{"formula": "MgLa3Al2 intermetallic", "sg": "P4/mmm", "case": "(110) face, thickness t = 7.9 Å", "xc": "r²SCAN+SOC", "DOS within ~0.2 eV of E_F [states/eV per atom]": 1.054}
{"formula": "PtNi3 intermetallic", "sg": "R-3m", "case": "(10-10) face, thickness t = 6.0 Å", "xc": "DFT-LDA", "DOS within ~0.2 eV of E_F [states/eV per atom]": 1.894, "DOS spin polarization near E_F [%]": -71.67, "maximum atom-resolved spin moment [μ_B]": 0.804}
{"formula": "YZr4Ru5 intermetallic", "sg": "P4/mmm", "case": "(110) face, thickness t = 4.6 Å", "xc": "r²SCAN+SOC", "DOS within ~0.2 eV of E_F [states/eV per atom]": 0.767}
{"formula": "Y3AuZn2", "sg": "P4/mmm", "case": "(110) surface, 10.0 Å film", "xc": "r²SCAN-L", "DOS within ~0.2 eV of E_F [states/eV per atom]": 0.833}
{"formula": "ScPdIn2 intermetallic", "sg": "C2/m", "case": "(110) face, thickness t = 11.2 Å", "xc": "r²SCAN+D3(BJ)", "DOS within ~0.2 eV of E_F [states/eV per atom]": 0.652}
{"formula": "Cu8Ge (copper germanide)", "sg": "I4/mmm", "case": "(100) face, thickness t = 7.6 Å", "xc": "r²SCAN", "DOS within ~0.2 eV of E_F [states/eV per atom]": 0.345}
{"formula": "Y2Sb (yttrium antimonide)", "sg": "P4/nmm", "xc": "GGA-PBEsol", "DOS within ~0.2 eV of E_F [states/eV per atom]": 0.787, "isotropic shear modulus μ (Hill approximation) [GPa]": 39.12, "E_VRH [GPa]": 98.29, "C11 [GPa]": 105.1, "C12 [GPa]": 47.91, "C13 [GPa]": 36.96}
{"formula": "ZrMoGe (zirconium molybdenum germanide)", "sg": "Pnma", "case": "(010) face, thickness t = 7.1 Å", "xc": "r²SCAN", "DOS within ~0.2 eV of E_F [states/eV per atom]": 0.557}
{"formula": "Ta4Ru5Zn intermetallic", "sg": "P4/mmm", "xc": "DFT-LDA", "remark": "doubtful", "DOS within ~0.2 eV of E_F [states/eV per atom]": 0.855}
{"formula": "BaZn2AlGe", "sg": "I4mm", "xc": "r²SCAN+SOC", "DOS within ~0.2 eV of E_F [states/eV per atom]": 0.312}
{"formula": "TaNb2W2Mo intermetallic", "case": "(100)-oriented film, ≈10-Å-thick layer with the outermost Mo substituted by Co, indices in the ordered crystal's lattice basis", "xc": "BLYP", "DOS within ~0.2 eV of E_F [states/eV per atom]": 1.073, "DOS spin polarization near E_F [%]": -9.24, "maximum atom-resolved spin moment [μ_B]": 0.941}
{"formula": "Fe2CoNi2 intermetallic", "sg": "R-3m", "case": "(10-11) face, thickness t = 8.6 Å", "xc": "r²SCAN+rVV10", "DOS within ~0.2 eV of E_F [states/eV per atom]": 0.729, "DOS spin polarization near E_F [%]": -61.79, "maximum atom-resolved spin moment [μ_B]": 3.150}
{"formula": "TiCu2", "sg": "P6/mmm", "case": "(10-10) surface, 14.5 Å film", "xc": "GGA-PBEsol", "DOS within ~0.2 eV of E_F [states/eV per atom]": 0.807}
{"formula": "Rh3Sn4 intermetallic", "sg": "R-3m", "case": "(11-20) face, thickness t = 10.2 Å", "xc": "r²SCAN", "DOS within ~0.2 eV of E_F [states/eV per atom]": 0.538}
{"formula": "Ti5MoC6 (titanium molybdenum carbide)", "sg": "C2/m", "case": "(010) face, thickness t = 4.6 Å", "xc": "r²SCAN", "DOS within ~0.2 eV of E_F [states/eV per atom]": 0.546}
{"formula": "(11-20) Mn2Co2SiGe surface", "sg": "P-6m2", "case": "thickness t = 4.0 Å", "xc": "r²SCAN", "DOS within ~0.2 eV of E_F [states/eV per atom]": 0.747, "DOS spin polarization near E_F [%]": -28.16, "maximum atom-resolved spin moment [μ_B]": 3.361}
{"formula": "Ag2Zn2Sn", "sg": "P4/mbm", "case": "(100) surface, 3.9 Å film", "xc": "GGA-PBEsol", "remark": "doubtful", "DOS within ~0.2 eV of E_F [states/eV per atom]": 0.368}
{"formula": "HfZr4C4N", "sg": "I4/mmm", "case": "(001) surface, 11.6 Å film", "xc": "r²SCAN", "DOS within ~0.2 eV of E_F [states/eV per atom]": 0.174}
{"formula": "Fe2Co3Ni2 intermetallic", "sg": "C2/m", "case": "(100) face, thickness t = 11.5 Å", "xc": "r²SCAN", "DOS within ~0.2 eV of E_F [states/eV per atom]": 0.702, "DOS spin polarization near E_F [%]": -56.72, "maximum atom-resolved spin moment [μ_B]": 3.231}
{"formula": "Hf3ZrBi2P2", "sg": "P3m1", "case": "(11-20) surface, 7.6 Å film", "xc": "HSE", "DOS within ~0.2 eV of E_F [states/eV per atom]": 0.464}
{"formula": "Ge2Te2S", "sg": "Cmc21", "case": "(100) surface, 3.8 Å film", "xc": "GGA-PBEsol", "DOS within ~0.2 eV of E_F [states/eV per atom]": 0.429}
{"formula": "Ag9Cu", "sg": "P4/mmm", "case": "(101) surface, 11.3 Å film", "xc": "GGA-PBEsol", "DOS within ~0.2 eV of E_F [states/eV per atom]": 0.296}
{"formula": "Rh3Ga intermetallic", "sg": "Pm-3m", "case": "(111) face, thickness t = 13.1 Å", "xc": "r²SCAN+SOC", "DOS within ~0.2 eV of E_F [states/eV per atom]": 1.153}
{"formula": "Mn2Al3Si2 (manganese aluminum silicide)", "sg": "Cm", "case": "(010) face, thickness t = 7.5 Å", "xc": "r²SCAN", "remark": "doubtful", "DOS within ~0.2 eV of E_F [states/eV per atom]": 0.311, "DOS spin polarization near E_F [%]": -17.75, "maximum atom-resolved spin moment [μ_B]": 3.570}